| Crystal | Symmetry | Method | Result |
|---|---|---|---|
| CdAg2Cs3Br9 | No. 164 | r2SCAN+rVV10 | unscreened Drude plasma energy 1.67 eV; minimum unscreened plasma energy over polarizations 1.46 eV; energy of the lowest-lying plasmon 1.60 eV; photon-energy span of the clear window above the plasmon 0.06 eV; solar absorptance αs (opaque) 73 %; daylight transmittance of a 10 nm film 95 % |
| MnV2B2 | No. 71 | r2SCAN meta-GGA | unscreened Drude plasma energy 3.35 eV; minimum unscreened plasma energy over polarizations 3.06 eV; energy of the lowest-lying plasmon 23.16 eV; Q_LSP (−ε′/ε″) at 633 nm 0.06; solar absorptance αs (opaque) 41 %; daylight transmittance of a 10 nm film 23 % |
| Au6ZnSb | C2/m | r2SCAN meta-GGA | unscreened Drude plasma energy 6.10 eV; minimum unscreened plasma energy over polarizations 5.70 eV; Q_LSP (−ε′/ε″) at 633 nm 0.82; solar absorptance αs (opaque) 28 %; daylight transmittance of a 10 nm film 24 %; spectral width of the hyperbolic regime 0.00 eV |
| Au6NiMg | No. 123 | r2SCAN meta-GGA | unscreened Drude plasma energy 5.92 eV; minimum unscreened plasma energy over polarizations 5.69 eV; Q_LSP (−ε′/ε″) at 633 nm 1.1; solar absorptance αs (opaque) 27 %; daylight transmittance of a 10 nm film 35 %; spectral width of the hyperbolic regime 0.00 eV |
| In5Mg4 | No. 139 | r2SCAN meta-GGA | unscreened Drude plasma energy 7.23 eV; energy of the lowest-lying plasmon 11.35 eV; Q_LSP (−ε′/ε″) at 633 nm 2.4; solar absorptance αs (opaque) 11 %; daylight transmittance of a 10 nm film 15 %; spectral width of the hyperbolic regime 0.00 eV |
| Ca2AgAl4Si3 | P-4m2 | r2SCAN meta-GGA | unscreened Drude plasma energy 4.61 eV; minimum unscreened plasma energy over polarizations 1.78 eV; energy of the lowest-lying plasmon 14.06 eV; solar absorptance αs (opaque) 39 %; daylight transmittance of a 10 nm film 21 %; spectral width of the hyperbolic regime 0.71 eV |
| NiY2Te | No. 63 | r2SCAN meta-GGA | unscreened Drude plasma energy 2.38 eV; minimum unscreened plasma energy over polarizations 1.06 eV; energy of the lowest-lying plasmon 14.63 eV; solar absorptance αs (opaque) 58 %; daylight transmittance of a 10 nm film 38 %; spectral width of the hyperbolic regime 0.00 eV |
| Au3Pd4Mn | No. 139 | r2SCAN meta-GGA | unscreened Drude plasma energy 5.34 eV; energy of the lowest-lying plasmon 23.92 eV; Q_LSP (−ε′/ε″) at 633 nm 0.29; solar absorptance αs (opaque) 36 %; daylight transmittance of a 10 nm film 23 %; spectral width of the hyperbolic regime 0.00 eV |
| La8GeAs3Se4 | R-3m | r2SCAN+rVV10 | unscreened Drude plasma energy 3.78 eV; energy of the lowest-lying plasmon 1.16 eV; photon-energy span of the clear window above the plasmon 0.05 eV; solar absorptance αs (opaque) 65 %; daylight transmittance of a 10 nm film 60 %; spectral width of the hyperbolic regime 0.00 eV |
| Hf8Pd3Zn | P4/mmm | r2SCAN meta-GGA | unscreened Drude plasma energy 3.72 eV; minimum unscreened plasma energy over polarizations 3.09 eV; energy of the lowest-lying plasmon 13.36 eV; Q_LSP (−ε′/ε″) at 633 nm 0.03; solar absorptance αs (opaque) 43 %; daylight transmittance of a 10 nm film 21 % |
| SnRuBaP | No. 129 | r2SCAN+rVV10 | unscreened Drude plasma energy 5.08 eV; minimum unscreened plasma energy over polarizations 1.37 eV; energy of the lowest-lying plasmon 11.12 eV; Q_LSP (−ε′/ε″) at 633 nm 0.31; solar absorptance αs (opaque) 47 %; daylight transmittance of a 10 nm film 39 % |
| InRh4La2Ge3 | No. 115 | r2SCAN meta-GGA | unscreened Drude plasma energy 3.84 eV; minimum unscreened plasma energy over polarizations 2.70 eV; energy of the lowest-lying plasmon 13.55 eV; solar absorptance αs (opaque) 43 %; daylight transmittance of a 10 nm film 30 %; spectral width of the hyperbolic regime 0.00 eV |
| Cu2RuTi3 | No. 123 | r2SCAN meta-GGA | unscreened Drude plasma energy 3.70 eV; minimum unscreened plasma energy over polarizations 2.57 eV; energy of the lowest-lying plasmon 14.12 eV; solar absorptance αs (opaque) 46 %; daylight transmittance of a 10 nm film 25 %; spectral width of the hyperbolic regime 0.00 eV |
| Rh2RuV | No. 123 | r2SCAN meta-GGA | unscreened Drude plasma energy 6.37 eV; minimum unscreened plasma energy over polarizations 6.09 eV; energy of the lowest-lying plasmon 9.61 eV; Q_LSP (−ε′/ε″) at 633 nm 0.07; solar absorptance αs (opaque) 27 %; daylight transmittance of a 10 nm film 5 % |
| LaAuGa3 | I4mm | r2SCAN meta-GGA | unscreened Drude plasma energy 4.25 eV; minimum unscreened plasma energy over polarizations 4.01 eV; energy of the lowest-lying plasmon 13.33 eV; Q_LSP (−ε′/ε″) at 633 nm 0.19; solar absorptance αs (opaque) 39 %; daylight transmittance of a 10 nm film 20 % |
| SrNi3Zn6 | R3m | r2SCAN meta-GGA | unscreened Drude plasma energy 3.49 eV; minimum unscreened plasma energy over polarizations 3.22 eV; energy of the lowest-lying plasmon 11.92 eV; Q_LSP (−ε′/ε″) at 633 nm 0.33; solar absorptance αs (opaque) 36 %; daylight transmittance of a 10 nm film 25 % |
| Ti2Y2Si2C | No. 139 | r2SCAN meta-GGA | unscreened Drude plasma energy 2.24 eV; minimum unscreened plasma energy over polarizations 2.14 eV; energy of the lowest-lying plasmon 16.26 eV; solar absorptance αs (opaque) 51 %; daylight transmittance of a 10 nm film 24 %; spectral width of the hyperbolic regime 0.00 eV |
| In3Pd4Sr2Ge | No. 115 | r2SCAN meta-GGA | unscreened Drude plasma energy 4.48 eV; minimum unscreened plasma energy over polarizations 3.17 eV; energy of the lowest-lying plasmon 10.76 eV; Q_LSP (−ε′/ε″) at 633 nm 1.5; solar absorptance αs (opaque) 29 %; daylight transmittance of a 10 nm film 45 % |
| Ga3Pd3Sc | No. 148 | r2SCAN meta-GGA | unscreened Drude plasma energy 2.99 eV; minimum unscreened plasma energy over polarizations 2.91 eV; energy of the lowest-lying plasmon 12.15 eV; Q_LSP (−ε′/ε″) at 633 nm 0.07; solar absorptance αs (opaque) 41 %; daylight transmittance of a 10 nm film 19 % |
| PuAu2Si2 | I4/mmm | r2SCAN meta-GGA | unscreened Drude plasma energy 3.51 eV; minimum unscreened plasma energy over polarizations 2.62 eV; solar absorptance αs (opaque) 45 %; daylight transmittance of a 10 nm film 26 %; ⟨ε2^inter⟩ (800–2500 nm) 32 |
| Ga12CuY4 | No. 229 | r2SCAN meta-GGA | unscreened Drude plasma energy 4.29 eV; energy of the lowest-lying plasmon 14.26 eV; Q_LSP (−ε′/ε″) at 633 nm 0.47; solar absorptance αs (opaque) 29 %; daylight transmittance of a 10 nm film 13 %; ⟨ε2^inter⟩ (800–2500 nm) 61 |
| ReBiO4 | No. 63 | r2SCAN meta-GGA | unscreened Drude plasma energy 3.69 eV; minimum unscreened plasma energy over polarizations 0.63 eV; energy of the lowest-lying plasmon 2.02 eV; photon-energy span of the clear window above the plasmon 0.98 eV; Q_LSP (−ε′/ε″) at 633 nm 0.47; solar absorptance αs (opaque) 52 % |
| CuPt2Ni2 | No. 71 | r2SCAN meta-GGA | unscreened Drude plasma energy 5.52 eV; minimum unscreened plasma energy over polarizations 4.53 eV; Q_LSP (−ε′/ε″) at 633 nm 0.68; solar absorptance αs (opaque) 28 %; daylight transmittance of a 10 nm film 21 %; spectral width of the hyperbolic regime 0.00 eV |
| Ga3Ir4TaCa2 | No. 115 | r2SCAN meta-GGA | unscreened Drude plasma energy 3.45 eV; minimum unscreened plasma energy over polarizations 2.14 eV; energy of the lowest-lying plasmon 15.14 eV; Q_LSP (−ε′/ε″) at 633 nm 0.18; solar absorptance αs (opaque) 45 %; daylight transmittance of a 10 nm film 30 % |